First-principles data

According to PBEsol+D3, C4H7I2NS2 (Cc) (at 5 GPa) (remark: doubtful) has a CBM effective mass of 1.90 m₀.
According to HSE06+D3(BJ), monoclinic O (#12) (at 4.5 GPa) has a CBM effective mass of 1.12 m₀.
At the r2SCAN level, orthorhombic NiO3Se (#62) (biaxially strained by -4.5% in the (001) plane) (remark: not the ground state; doubtful) shows a CBM effective mass of 2.30 m₀.
According to GFN1-xTB (tight binding), monoclinic C3GeSi2 (#8) (biaxially strained by +1.6% in the (100) plane) has a CBM effective mass of 0.76 m₀.
At the r2SCAN+D3(BJ) level, triclinic C4H4TlI3N2 (#2) (under uniaxial strain of +0.75% in the [010] direction) (remark: doubtful) shows a CBM effective mass of 1.99 m₀.
According to PBEsol, tetragonal Cu2O4Sr (#88) (remark: doubtful) has a CBM effective mass of 7.37 m₀.
At the WC level, tetragonal AuCl4Ga (#82) shows a CBM effective mass of 0.45 m₀.
At the LDA level, α-Li3N (biaxially strained by +1.2% in the (0001) plane) (remark: doubtful) shows a CBM effective mass of 0.37 m₀.
At the r2SCAN level, tetragonal Be2GeSb4Sn (#82) (remark: doubtful: the gap is so narrow that the bands may be inverted) shows a CBM effective mass of 0.26 m₀.
According to rSCAN, zircon-type LaO4V has a CBM effective mass of 1.24 m₀.
According to r2SCAN, tetragonal In2Se8Zn5 (#119) has a CBM effective mass of 0.13 m₀.
At the vdW-DF2 level, monoclinic CI2OS (#14) (remark: doubtful) shows a CBM effective mass of 0.75 m₀.
At the SCAN+rVV10 level, trigonal Hf2S6Se4Sn3 (#156) shows a CBM effective mass of 0.54 m₀.
At the HISS level, MnAl2GeO6 (R3) shows a CBM effective mass of 0.41 m₀.
At the LDA level, HgZn4S3Se2 (Imm2) shows a CBM effective mass of 0.10 m₀.
At the r2SCAN level, monoclinic Ac2BiK2Li4Sb3 (#8) (remark: doubtful) shows a CBM effective mass of 0.62 m₀.
According to LDA, C10H8Br2F2N2Pt (P-1) (at 0.5 GPa) has a CBM effective mass of 1.68 m₀.
At the rVV10 level, C12H14N4O2 (P21/c) shows a CBM effective mass of 2.67 m₀.
At the r2SCAN level, orthorhombic MgO2Sn (#59) shows a CBM effective mass of 0.51 m₀.
According to rVV10, monoclinic C7H6Cl4N2O2 (#9) (at 2 GPa) has a CBM effective mass of 2.79 m₀.
According to BEEF-vdW, Sc3In3HfSe8 (R-3m) has a CBM effective mass of 0.59 m₀.
According to PBEsol, tetragonal AlGaS4Zn (#82) (at 2 GPa) has a CBM effective mass of 0.32 m₀.
According to mBJ, Cd4Zn4Se7Te (Pmm2) has a CBM effective mass of 0.18 m₀.
According to rev-vdW-DF2, orthorhombic Cl2H5N (#44) ([010], [001] shear strain component = +1.8%) has a CBM effective mass of 0.46 m₀.
At the r2SCAN level, Ba2HFBr2 (P-4m2) shows a CBM effective mass of 0.55 m₀.
At the r2SCAN level, cubic C4HfSi3 (#215) (ordering with Imm2 symmetry, 50% of pairs unlike) shows a CBM effective mass of 0.38 m₀.
According to PBEsol, tetragonal Br4CsH2K (#97) has a CBM effective mass of 0.35 m₀.
According to r2SCAN+rVV10, CAsF5N2OTe2 (P21/c) has a CBM effective mass of 2.25 m₀.
According to LDA, HgCl2 (Cmc21) has a CBM effective mass of 0.50 m₀.
According to AM05, cubic Ga2Se4Zn (#227) has a CBM effective mass of 0.04 m₀.
At the rSCAN level, LiICl2 (P63/mmc) (at 0.5 GPa) shows a CBM effective mass of 0.53 m₀.
At the HLE16 level, gittinsite (CaO7Si2Zr) (remark: doubtful) shows a CBM effective mass of 5.21 m₀.